Simulation summary

With r2SCAN with a full core hole, we obtain for an O atom (neighbours Ga at 1.86 Å (which has 4 O), Zn at 2.02 Å (4 O), Zn at 2.03 Å (4 O), Zn at 2.11 Å (4 O)) in amorphous In-Ga-Zn oxide (In:Ga:Zn = 1:3:6) (defect-free, quenched sample 8, 1 eV broadening, energy scale calibrated to ZnO's measured peak) (remark: not checked against measurements; a learned potential made the glass) an O K-edge σ_abs at peak 1 of 4 of 1.47 Mb, an O K-edge XAS peak cross-section (peak 2 of 4) of 1.24 Mb, a maximum cross-section of the 3rd of 4 peaks in the O K-edge absorption spectrum of 0.36 Mb and an oxygen K-edge X-ray absorption cross section at peak 4 of 4 of 0.49 Mb.
With r2SCAN with half a core hole, we obtain for an O atom (neighbours Ga at 2.02 Å (which has 5 O), In at 2.08 Å (6 O), In at 2.14 Å (6 O), In at 2.64 Å (6 O)) in amorphous In-Ga oxide (In:Ga = 3:1) (defect-free, quenched sample 5, 1 eV broadening, energy scale calibrated to ZnO's measured peak) (remark: not checked against measurements; a learned potential made the glass) an O K-edge σ_abs at peak 1 of 3 of 1.07 Mb, an O K-edge XAS peak cross-section (peak 2 of 3) of 0.60 Mb and a maximum cross-section of the 3rd of 3 peaks in the O K-edge absorption spectrum of 1.00 Mb.
With LAK with a full core hole on r2SCAN geometries, we obtain for an O atom (of a hydroxyl; neighbours In at 2.11 Å (which has 6 O), In at 2.29 Å (6 O), In at 2.38 Å (6 O); H at 0.980 Å; 0.98 Å from the defect) at interstitial H (charge +1; as a hydroxyl; nearest metals In at 2.4 Å, In at 2.6 Å, In at 2.7 Å, Ga at 2.8 Å and Ga at 2.8 Å) in amorphous mixed oxide of indium, gallium and zinc in the atomic proportions 4:1:1 (1 eV broadening, energy scale calibrated to ZnO's measured peak) (remark: not checked against measurements; a learned potential made the glass; includes a lasting rearrangement of the glass) an O K-edge σ_abs at peak 1 of 2 of 0.89 Mb and an O K-edge XAS peak cross-section (peak 2 of 2) of 1.25 Mb.
Calculations on an O atom (neighbours In at 2.12 Å (which has 6 O), In at 2.14 Å (5 O), In at 2.15 Å (6 O)) in a-InGaZnO4 at a low density of 5.24 g/cm³ (defect-free, quenched sample 8, 1 eV broadening, energy scale calibrated to ZnO's measured peak) with r2SCAN with half a core hole (remark: not checked against measurements; a learned potential made the glass) yield an O K-edge σ_abs at peak 1 of 2 of 0.99 Mb and an O K-edge XAS peak cross-section (peak 2 of 2) of 1.24 Mb.
Calculations on an O atom (neighbours Ga at 1.86 Å (which has 4 O), Ga at 1.90 Å (5 O), Ga at 2.04 Å (5 O); 3.81 Å from the defect) at an O vacancy (charge 0; the missing O was bonded to 3 Ga; nearest metals Ga at 1.4 Å, Ga at 1.6 Å, Ga at 2.3 Å, Zn at 3.2 Å and Ga at 3.3 Å) in amorphous Ga-Zn-O with Ga:Zn = 2:1 (1 eV broadening, energy scale calibrated to ZnO's measured peak) with r2SCAN with half a core hole (remark: not checked against measurements; a learned potential made the glass) yield an O K-edge σ_abs at peak 1 of 4 of 1.07 Mb, an O K-edge XAS peak cross-section (peak 2 of 4) of 1.02 Mb, a maximum cross-section of the 3rd of 4 peaks in the O K-edge absorption spectrum of 0.91 Mb and an oxygen K-edge X-ray absorption cross section at peak 4 of 4 of 0.46 Mb.
With r2SCAN with half a core hole, we obtain for an O atom (neighbours In at 2.02 Å (which has 5 O), In at 2.06 Å (6 O), In at 2.12 Å (6 O)) in amorphous mixed oxide of indium, gallium and zinc in the atomic proportions 2:1:1 (defect-free, quenched sample 6, 1 eV broadening, energy scale calibrated to ZnO's measured peak) (remark: not checked against measurements; a learned potential made the glass) an O K-edge σ_abs at peak 1 of 4 of 0.97 Mb, an O K-edge XAS peak cross-section (peak 2 of 4) of 0.81 Mb, a maximum cross-section of the 3rd of 4 peaks in the O K-edge absorption spectrum of 1.00 Mb and an oxygen K-edge X-ray absorption cross section at peak 4 of 4 of 0.56 Mb.
With r2SCAN with half a core hole, we obtain for an O atom (neighbours Zn at 1.93 Å (which has 4 O), Zn at 1.96 Å (4 O), Zn at 2.06 Å (5 O), Zn at 2.07 Å (5 O)) in amorphous Ga-Zn-O with Ga:Zn = 1:5 (defect-free, quenched sample 2, 1 eV broadening, energy scale calibrated to ZnO's measured peak) (remark: not checked against measurements; a learned potential made the glass) an O K-edge σ_abs at peak 1 of 3 of 0.81 Mb, an O K-edge XAS peak cross-section (peak 2 of 3) of 0.97 Mb and a maximum cross-section of the 3rd of 3 peaks in the O K-edge absorption spectrum of 0.87 Mb.
With LAK with a full core hole on r2SCAN geometries, we obtain for an O atom (neighbours Ga at 1.90 Å (which has 4 O), Zn at 2.06 Å (4 O), In at 2.10 Å (4 O), In at 2.29 Å (5 O); 2.2 Å from the defect) at an O vacancy (charge +2; the missing O was bonded to 2 In, 1 Ga and 1 Zn; nearest metals In at 2.1 Å, Zn at 2.3 Å, Ga at 2.5 Å, In at 2.7 Å and In at 3.4 Å) in amorphous mixed oxide of indium, gallium and zinc in the atomic proportions 4:2:3 (1 eV broadening, energy scale calibrated to ZnO's measured peak) (remark: not checked against measurements; a learned potential made the glass) an O K-edge σ_abs at peak 1 of 4 of 0.89 Mb, an O K-edge XAS peak cross-section (peak 2 of 4) of 0.87 Mb, a maximum cross-section of the 3rd of 4 peaks in the O K-edge absorption spectrum of 0.66 Mb and an oxygen K-edge X-ray absorption cross section at peak 4 of 4 of 0.47 Mb.
With r2SCAN with a full core hole, we obtain for an O atom (neighbours In at 2.07 Å (which has 5 O), In at 2.10 Å (4 O), In at 2.13 Å (5 O)) in amorphous mixed oxide of indium, gallium and zinc in the atomic proportions 3:2:1 (defect-free, quenched sample 2, 1 eV broadening, energy scale calibrated to ZnO's measured peak) (remark: not checked against measurements; a learned potential made the glass) an O K-edge σ_abs at peak 1 of 2 of 1.29 Mb and an O K-edge XAS peak cross-section (peak 2 of 2) of 0.79 Mb.
Calculations on an O atom (neighbours In at 2.12 Å (which has 6 O), In at 2.14 Å (6 O), In at 2.16 Å (5 O)) in amorphous In2O3 (defect-free, quenched sample 6, 1 eV broadening, energy scale calibrated to ZnO's measured peak) with LAK with a full core hole on r2SCAN geometries (remark: not checked against measurements; a learned potential made the glass) yield an O K-edge σ_abs at peak 1 of 2 of 0.99 Mb and an O K-edge XAS peak cross-section (peak 2 of 2) of 0.78 Mb.
With r2SCAN with half a core hole, we obtain for an O atom (neighbours In at 2.15 Å (which has 5 O), In at 2.15 Å (6 O), In at 2.15 Å (5 O)) in amorphous In-Ga oxide (In:Ga = 1:1) (defect-free, quenched sample 6, 1 eV broadening, energy scale calibrated to ZnO's measured peak) (remark: not checked against measurements; a learned potential made the glass) an O K-edge σ_abs at peak 1 of 3 of 1.30 Mb, an O K-edge XAS peak cross-section (peak 2 of 3) of 1.06 Mb and a maximum cross-section of the 3rd of 3 peaks in the O K-edge absorption spectrum of 0.81 Mb.
Calculations on an O atom (of a hydroxyl; neighbours Zn at 2.00 Å (which has 5 O), In at 2.24 Å (6 O), In at 2.32 Å (6 O); H at 0.990 Å; 0.99 Å from the defect) at interstitial H (charge +1; as a hydroxyl; nearest metals Zn at 2.5 Å, In at 2.8 Å, In at 2.9 Å, In at 3.0 Å and In at 3.0 Å) in amorphous mixed oxide of indium, gallium and zinc in the atomic proportions 10:1:1 (1 eV broadening, energy scale calibrated to ZnO's measured peak) with r2SCAN with a full core hole (remark: not checked against measurements; a learned potential made the glass; the structure isn't a minimum in HSE06; includes a lasting rearrangement of the glass) yield an O K-edge σ_abs at peak 1 of 2 of 0.81 Mb and an O K-edge XAS peak cross-section (peak 2 of 2) of 1.36 Mb.
With r2SCAN with a full core hole, we obtain for an O atom (neighbours Ga at 1.87 Å (which has 4 O), Ga at 1.88 Å (4 O), In at 2.15 Å (5 O); 1.97 Å from the defect) at an O vacancy (charge 0; the missing O was bonded to 3 In and 1 Ga; nearest metals In at 1.7 Å, In at 2.0 Å, Ga at 2.2 Å, In at 2.7 Å and Ga at 3.3 Å) in amorphous In-Ga-O with In:Ga = 2:1 (1 eV broadening, energy scale calibrated to ZnO's measured peak) (remark: not checked against measurements; a learned potential made the glass; includes a lasting rearrangement of the glass) an O K-edge σ_abs at peak 1 of 2 of 1.46 Mb and an O K-edge XAS peak cross-section (peak 2 of 2) of 0.60 Mb.
Calculations on an O atom (neighbours Ga at 1.84 Å (which has 4 O), In at 2.07 Å (5 O), In at 2.16 Å (6 O)) in amorphous In-Ga-O with In:Ga = 1:2 (defect-free, quenched sample 7, 1 eV broadening, energy scale calibrated to ZnO's measured peak) with r2SCAN with a full core hole (remark: not checked against measurements; a learned potential made the glass) yield an O K-edge σ_abs at peak 1 of 4 of 0.97 Mb, an O K-edge XAS peak cross-section (peak 2 of 4) of 0.89 Mb, a maximum cross-section of the 3rd of 4 peaks in the O K-edge absorption spectrum of 0.68 Mb and an oxygen K-edge X-ray absorption cross section at peak 4 of 4 of 0.36 Mb.
With r2SCAN with a full core hole, we obtain for an O atom (neighbours In at 2.05 Å (which has 5 O), Zn at 2.05 Å (4 O), Zn at 2.06 Å (4 O), In at 2.16 Å (5 O); 2.5 Å from the defect) at an O vacancy (charge +2; the missing O was bonded to 2 In and 2 Zn; nearest metals In at 2.3 Å, In at 2.5 Å, Zn at 2.5 Å, Zn at 2.7 Å and Zn at 2.8 Å) in amorphous mixed oxide of indium, gallium and zinc in the atomic proportions 5:1:3 (1 eV broadening, energy scale calibrated to ZnO's measured peak) (remark: not checked against measurements; a learned potential made the glass; includes a lasting rearrangement of the glass) an O K-edge σ_abs at peak 1 of 3 of 1.01 Mb, an O K-edge XAS peak cross-section (peak 2 of 3) of 1.10 Mb and a maximum cross-section of the 3rd of 3 peaks in the O K-edge absorption spectrum of 0.65 Mb.
Calculations on an O atom (neighbours Ga at 1.86 Å (which has 4 O), Ga at 1.89 Å (5 O), Zn at 2.04 Å (4 O)) in amorphous Ga-Zn-O with Ga:Zn = 5:1 (defect-free, quenched sample 2, 1 eV broadening, energy scale calibrated to ZnO's measured peak) with r2SCAN with half a core hole (remark: not checked against measurements; a learned potential made the glass) yield an O K-edge σ_abs at peak 1 of 3 of 1.17 Mb, an O K-edge XAS peak cross-section (peak 2 of 3) of 1.10 Mb and a maximum cross-section of the 3rd of 3 peaks in the O K-edge absorption spectrum of 0.82 Mb.
With r2SCAN with half a core hole, we obtain for an O atom (neighbours Zn at 2.00 Å (which has 4 O), In at 2.07 Å (6 O), In at 2.15 Å (6 O), Zn at 2.16 Å (5 O)) in amorphous In-Zn-O with In:Zn = 2:1 (defect-free, quenched sample 8, 1 eV broadening, energy scale calibrated to ZnO's measured peak) (remark: not checked against measurements; a learned potential made the glass) an O K-edge σ_abs at peak 1 of 3 of 0.81 Mb, an O K-edge XAS peak cross-section (peak 2 of 3) of 1.16 Mb and a maximum cross-section of the 3rd of 3 peaks in the O K-edge absorption spectrum of 0.39 Mb.
Calculations on an O atom (neighbours Ga at 1.85 Å (which has 4 O), Ga at 1.90 Å (4 O), Zn at 1.92 Å (4 O); 2.28 Å from the defect) at an O vacancy (charge 0; the missing O was bonded to 1 In, 1 Ga and 2 Zn; nearest metals In at 1.5 Å, Zn at 1.8 Å, Ga at 2.0 Å, Zn at 2.5 Å and Ga at 3.6 Å) in amorphous mixed oxide of indium, gallium and zinc in the atomic proportions 1:3:2 (1 eV broadening, energy scale calibrated to ZnO's measured peak) with r2SCAN with half a core hole (remark: not checked against measurements; a learned potential made the glass) yield an O K-edge σ_abs at peak 1 of 2 of 1.19 Mb and an O K-edge XAS peak cross-section (peak 2 of 2) of 0.81 Mb.
With LAK with a full core hole on r2SCAN geometries, we obtain for an O atom (neighbours Ga at 1.85 Å (which has 4 O), Ga at 1.94 Å (4 O), In at 2.14 Å (5 O)) in amorphous mixed oxide of indium, gallium and zinc in the atomic proportions 1:4:1 (defect-free, quenched sample 6, 1 eV broadening, energy scale calibrated to ZnO's measured peak) (remark: not checked against measurements; a learned potential made the glass) an O K-edge σ_abs at peak 1 of 3 of 1.14 Mb, an O K-edge XAS peak cross-section (peak 2 of 3) of 0.95 Mb and a maximum cross-section of the 3rd of 3 peaks in the O K-edge absorption spectrum of 0.38 Mb.
Calculations on an O atom (neighbours Zn at 1.90 Å (which has 3 O), Zn at 1.94 Å (4 O), Zn at 1.98 Å (4 O), Zn at 2.03 Å (4 O); 3.02 Å from the defect) at an O vacancy (charge 0; the missing O was bonded to 1 In and 3 Zn; nearest metals In at 2.1 Å, Zn at 2.2 Å, Zn at 2.5 Å, Zn at 2.7 Å and Zn at 3.1 Å) in amorphous In-Zn-O with In:Zn = 1:5 (1 eV broadening, energy scale calibrated to ZnO's measured peak) with r2SCAN with a full core hole (remark: not checked against measurements; a learned potential made the glass; it may ionize in a larger cell) yield an O K-edge XANES peak cross-section (only peak) of 1.07 Mb.
With r2SCAN with half a core hole, we obtain for an O atom (neighbours Ga at 1.87 Å (which has 4 O), Zn at 1.93 Å (4 O), Zn at 2.00 Å (5 O), Zn at 2.01 Å (4 O)) in amorphous Ga-Zn oxide (Ga:Zn = 1:2) (defect-free, quenched sample 2, 1 eV broadening, energy scale calibrated to ZnO's measured peak) (remark: not checked against measurements; a learned potential made the glass) an O K-edge σ_abs at peak 1 of 3 of 0.92 Mb, an O K-edge XAS peak cross-section (peak 2 of 3) of 1.19 Mb and a maximum cross-section of the 3rd of 3 peaks in the O K-edge absorption spectrum of 0.39 Mb.
Calculations on an O atom (neighbours Zn at 2.07 Å (which has 4 O), In at 2.20 Å (5 O), In at 2.21 Å (6 O), In at 2.27 Å (5 O)) in amorphous In-Zn-O with In:Zn = 5:1 (defect-free, quenched sample 3, 1 eV broadening, energy scale calibrated to ZnO's measured peak) with LAK with a full core hole on r2SCAN geometries (remark: not checked against measurements; a learned potential made the glass) yield an O K-edge σ_abs at peak 1 of 3 of 1.18 Mb, an O K-edge XAS peak cross-section (peak 2 of 3) of 0.82 Mb and a maximum cross-section of the 3rd of 3 peaks in the O K-edge absorption spectrum of 0.68 Mb.
With LAK with a full core hole on r2SCAN geometries, we obtain for the mean spectrum of 8 random O atoms in amorphous In-Ga-O with In:Ga = 1:5 (defect-free, quenched sample 5, 1 eV broadening, energy scale calibrated to ZnO's measured peak) (remark: not checked against measurements; a learned potential made the glass) an O K-edge σ_abs at peak 1 of 2 of 1.12 Mb and an O K-edge XAS peak cross-section (peak 2 of 2) of 0.81 Mb.
Calculations on an O atom (neighbours Ga at 1.78 Å (which has 4 O), Ga at 1.78 Å (4 O)) in amorphous Ga-Zn-O with Ga:Zn = 1:1 (defect-free, quenched sample 1, 1 eV broadening, energy scale calibrated to ZnO's measured peak) with r2SCAN with a full core hole (remark: not checked against measurements; a learned potential made the glass) yield an O K-edge XANES peak cross-section (only peak) of 1.02 Mb.